DFT results

Within rigid-ion Morse (force field), ZrGeO4 (Cmmm) is found to have a VRH shear modulus G of 135.2 GPa, a VRH Young's modulus of 348.5 GPa, a polycrystalline Poisson's ratio ν (Hill average) of 0.288, a longitudinal wave velocity of the polycrystalline aggregate of 8.932 km s⁻¹, a polycrystalline transverse sound velocity of 4.870 km s⁻¹ and an elastic Debye temperature θD of 725.9 K.

LiH (R-3m) (under -2.4% of biaxial strain in the (111) plane) was studied in DFT (PBEsol) (remark: doubtful), where its c lattice constant equals 6.972 Å.

Within DFT (PBEsol), Ga2NAs (R3m) is found to have a calculated energy gap of 0.00 eV.

TiPtSi2 (Pmn21) was studied in DFT (PBE), where its DOS near EF (about ±0.2 eV) equals 0.373 states/eV per atom.

Within PW91, Ag3Ca (Pm-3m) is found to have a Γ-point frequency of the computational cell's topmost phonon branch of 186.7 1/cm and a ΔH_mix from the Fm-3m end members Ca and Ag of -167.8 meV per atom.

A neutral Bi vacancy (next to 6 Te) in Bi2Te2Se (R3m) (35-atom cell) was studied in DFT (LDA), where its calculated maximum gap around the Fermi energy equals 0.502 eV and its calculated highest occupied to lowest unoccupied eigenvalue gap equals 0.000 eV. As measured, undoped Bi2Te2Se (R-3m) has a band gap of 0.3 eV.

Mo_Hf (site 2 of 2) in TiHf3N4 (P-1) (under +1.5% of biaxial strain in the (010) plane ({110} on the underlying cubic axes), 1 in 12) was studied in revPBE (remark: doubtful: it includes the strain energy of another functional's geometry), where its substitution energy equals 2.89 eV.

Within PBE+D3(BJ), a (0001)-oriented surface of corundum-type In2O3 (R-3c) (4.9 Å film) is found to have a calculated energy gap of 1.12 eV. Experiment gives bulk In2O3 (corundum (α), R-3c) an optical gap of 3.7 eV.

ZnCdS2 (P3m1) was studied in DFT (PBE), where its cell parameter a equals 4.002 Å and its c lattice constant equals 6.616 Å.

Within DFT (r2SCAN), a (010)-oriented surface of IrTiO4 (Cmmm) (6.4 Å film) is found to have an electron work function of 6.17 eV.

Within DFT (PBEsol), a (11-20)-oriented slab of CuAl (about 8 Å thick ({110} on the underlying cubic axes), with Rh for the outermost Cu) is found to have an average nearest-neighbor distance of 2.520 Å, a separation of the outermost nuclei along the surface normal of 7.036 Å and a separation between a replacement atom and the closest atom in the rest of the thin film of 2.433 Å.

Within rev-vdW-DF2, a (110)-oriented surface of RuCoGeSi (P4mm) (8.8 Å film) is found to have a DOS near EF (about ±0.2 eV) of 0.889 states/eV per atom.